Simulation summary

(0001) face of hexagonal-phase La$_2$O$_3$ after hydroxylation, with OH at an areal density of 10.0 nm⁻², Ti atom (in C4H12N2Ti; bonded to 2 N, and to 2 O of the surface) of the adsorbed product of the step O-H* + O-Ti(NMe2)3* → (O)2Ti(NMe2)2* + HNMe2 (earlier: Ti(NMe2)4 binds at O-H and loses NMe2 as HNMe2), coverage 0.83 per nm² by r²SCAN+rVV10 (remark: one of several forms of this termination; the surface is metastable, as it has a lower form; the product may have lower forms) → bond length d(Ti-N) 1.97 Å, interatomic distance of the Ti-O bond (adsorbate to substrate) 1.77 Å, perpendicular height above the outermost heavy atom of the adsorbate-free substrate 1.1 Å